Al4Ag2PtIr (space group P4mm), uniaxially strained by -1.5% along [100] by r2SCAN -> density of states within about 0.2 eV of the Fermi level 0.265 states/eV per atom, energy relative to the unstrained cell 1.715 meV/atom, uniaxial stress, positive in tension -2.385 GPa
SnSiCo6Ge4 (space group P6/mmm) by MS-PBEl (remark: doubtful) -> density of states within about 0.4 eV of the Fermi level 0.394 states/eV per atom
MoNi3 (space group Pmmn), -1.2% biaxial strain in the (010) plane by SOGGA11 -> density of states within about 0.2 eV of the Fermi level 0.890 states/eV per atom
GeHf5N8 (space group F-43m) by AM05 (remark: doubtful: it includes the strain energy of another functional's geometry) -> formation energy -1.33 eV/atom
LaNi2TaO6 (space group R3) by TASK (remark: doubtful) -> hole mass (harmonic mean over directions) 5.097 m_e
Sr4N2HCl (space group R-3m) by r2SCAN -> formation energy -1.24 eV/atom
ZrPtO4 (space group I41md) by MACE-MPA-0 (machine-learned potential) -> lowest optical phonon at the zone centre (negative if imaginary) 85.31 cm⁻¹
GaCu4Y5 (space group P4/mmm), uniaxially strained by -1.2% along [001] by r2SCAN (remark: doubtful) -> energy relative to the unstrained cell 0.979 meV/atom
Ta2LaGe2 (space group I4/mmm), (100) biaxial strain, ε = +1.5% by PBEsol -> calculated band gap 0.00 eV
Hf4Se7Te (space group P3m1) by TPSS -> density of states within about 0.4 eV of the Fermi level 0.182 states/eV per atom
CrNbCN (space group P4/mmm) by LDA -> calculated band gap 0.00 eV
Pd5Si3 (space group Cmmm) by r²SCAN-L -> density of states within about 0.2 eV of the Fermi level 0.395 states/eV per atom
Hg3MgS4 (space group R3m), (0001) biaxial strain, ε = +2.4% by PBEsol -> energy relative to the unstrained cell 8.624 meV/atom, mean in-plane stress, positive in tension 2.327 GPa
Nb4NaK3O12 (space group Im-3m), (111) biaxial strain, ε = -3.6% by r2SCAN (remark: doubtful) -> hole mass (harmonic mean over directions) 1.455 m_e, energy relative to the unstrained cell 37.95 meV/atom
NiTa7 (space group I4/mmm), at a pressure of 4.5 GPa by MS-PBEl -> calculated band gap 0.00 eV
Zn2RbBr5 (space group C2) by PBEsol -> electron effective mass 0.34 m_e